First-principles data

CuWO3F2 (P21/m) was studied in HSE06 hybrid DFT, where its total magnetic moment per atom equals 0.14 μB per atom.